crystal  case  functional  remark  result
a-HfO2 slab with 6.7 surface OH per nm²  reaction O-H* + Hf(NMe2)4 → O-Hf(NMe2)3* + HNMe2 (Hf(NMe2)4 = tetrakis(dimethylamido)hafnium) at a full inhibitor layer of (dimethylamino)dimethyl(3,3,3-trifluoropropyl)silane (bound by SiMe2(C2H4CF3)(NMe2) + H* → SiC5H10F3* + C2H7N; 1.7 per nm²), surface cell area 1.19 nm², p = 10 Pa  transition-state theory on optB88-vdW//r2SCAN+rVV10  not checked against measurements; a surface atom is drawn up, over an unknown barrier; from a constrained structure, not a true saddle; one patch of a glass that a learned potential made; the top may be a constrained point on the way into the layer; with estimated vibrations  log10 of the net rate per site in s⁻¹, ignoring competing reactions (150 °C) -5.5; log10 of the net rate per site in s⁻¹, ignoring competing reactions (250 °C) -5.6; log10 of the net rate per site in s⁻¹, ignoring competing reactions (350 °C) -5.6
chlorine-passivated Si0.5Ge0.5(100)-(2×1) surface with a single Cl on every dimer atom  reaction Cl* + Si3H8 → SiH3* + SiH2(SiH3)Cl, 1.22 nm² periodic slab model  HSE06-D3(BJ)//r2SCAN+rVV10  not checked against measurements; one random arrangement of the alloy  reaction energy (from the separated reactants to the adsorbed products) -0.92 eV; reaction energy (from the separated reactants to the separated products) -0.67 eV; desorption energy of the gaseous product 0.25 eV
amorphous SiO2 with 4.1 OH per nm²  bis(1-dimethylamino-2-propoxo)nickel adsorbed, 1.45 nm² cell, gas at 10 Pa  transition-state theory on rev-vdW-DF2//r2SCAN+rVV10  not checked against measurements; one patch of a glass that a learned potential made; the slab has a lower form  log10 of the equilibrium fractional coverage by the intact molecule, ignoring reactions (250 °C) 0.0
Ru(0001) surface with a full monolayer of hydrogen adsorbed at fcc sites  reaction Ru(tmm)(CO)3 → Ru(tmm)(CO)2* + CO* (Ru(tmm)(CO)3 = tricarbonyl(trimethylenemethane)ruthenium), 1.01 nm² periodic slab model  RPBE//r2SCAN+rVV10  not checked against measurements  reaction energy (from the separated reactants to the adsorbed products) 1.44 eV
clean TiN(100) surface  tricarbonyl(cycloheptatriene)molybdenum adsorbed on a full inhibitor layer of trimethoxy(propyl)silane (bound by Si(nPr)(OMe)3 → SiC5H13O2* + CH3O*; 1.7 per nm²), 1.78 nm² periodic slab model  r2SCAN+rVV10  not checked against measurements  molecular adsorption energy (negative if bound) -1.08 eV
silicon (100)-(2×1) surface in which every dimer carries one OH group and one hydrogen atom (OH always on the same side of the row)  reaction Si-H* + MoCl5 → Si-Cl* + MoHCl4, surface cell area 1.18 nm², p = 10 Pa  transition-state theory on HSE06-D3(BJ)//r2SCAN+rVV10  r2SCAN+rVV10 missed its lab check on sticking probabilities; a lower path may exist; a lower, reacted state exists; includes a surface proton's move; with estimated vibrations  log10 of the net rate per site in s⁻¹, ignoring competing reactions (150 °C) -0.4; log10 of the net rate per site in s⁻¹, ignoring competing reactions (250 °C) 2.5; log10 of the net rate per site in s⁻¹, ignoring competing reactions (350 °C) 3.6; log10 of the net rate per site in s⁻¹, ignoring competing reactions (450 °C) 3.2
clean W(110)  HfCl4 adsorbed on a full inhibitor layer of butanethiol (bound by BuSH → C4H9S* + ½ H2; 6.1 per nm²), 1.48 nm² periodic slab model  r2SCAN+rVV10  -  shortest distance from the molecule's Hf to an inhibitor's H 2.95 Å; height of the precursor's Hf above the undisturbed layer's top heavy atom 3.6 Å; net Bader charge of the adsorbed molecule -0.07 e
a-Si3N4 surface bearing 4.3 NH2 groups and 4.3 NH groups per nm²  HfCl4 adsorbed on a full inhibitor layer of pinacolborane (bound by HBpin + H* → BC6H12O2* + H2; 1.7 per nm²), surface cell area 1.16 nm², p = 10 Pa  transition-state theory on optB88-vdW//r2SCAN+rVV10  not checked against measurements; one patch of a glass that a learned potential made; the slab has a lower form; with estimated vibrations  log10 of the equilibrium fractional coverage by the intact molecule, ignoring reactions (250 °C) 0.0